Computed values

[r2SCAN+rVV10] β-phase Si3N4 (10-10) surface functionalized with NH2 at 4.5 groups/nm² and NH at 4.5 groups/nm², etch step (*N)3Si(NH2) + HF(g) → (*N)2SiF(NH2) + *NH (HF breaking the Si-N back bond), cell area 1.32 nm² (remark: not checked against measurements): E_ads = E(surface + reactant) − E(surface) − E(reactant) = -0.88 eV, product energy relative to the separated reactants = -0.60 eV, reaction energy from separated reactants to product at the most favorable site found = -0.85 eV
[rev-vdW-DF2] Ru(dmpd)2 adsorbed on Ru(10-15) precovered with 5.9 CO per nm², 1.69 nm² cell, dmpd: 2,4-dimethylpentadienyl: adsorbate net charge from Bader charge analysis = -0.18 e, work function shift upon adsorption = -1.53 eV, highest harmonic wavenumber of the adsorbate = 3070 cm^-1
[r2SCAN ΔSCF on r2SCAN+rVV10 geometries] hydroxylated monoclinic HfO2(001), with 7.6 bridging OH per nm², Hf atom (bonded to 4 Cl, and to 3 O of the surface) of intact adsorbed HfCl4, coverage 0.95 per nm² (remark: not checked against measurements; partly dissociated, with a bond stretched by over 18%; less sure for a transition metal in a compound): hafnium 4f7/2 core-electron binding energy shift (ΔCEBE) from Hf bonded to 4 Cl in gaseous HfCl4 = -2.30 eV, initial-state contribution to the Hf 4f7/2 core-level shift relative to Hf bonded to 4 Cl in gas-phase HfCl4 = -1.07 eV, final-state relaxation contribution to the Hf 4f7/2 chemical shift from hafnium bonded to 4 chlorine atoms in the free HfCl4 molecule = -1.23 eV
[r2SCAN+rVV10] a single Mg adatom on Re(0001): nearest Re neighbor distance at the minimum-energy binding site = 2.76 angstrom, had at the global-minimum site (zero at the clean surface's outermost atom) = 2.24 angstrom, Bader charge at the preferred adsorption site = 1.18 e, Hirshfeld spin moment (absolute value) of the adsorbed atom at its global-minimum adsorption site = 0.00 Bohr magnetons, hcp-hollow energy minus fcc-hollow energy = 0.095 eV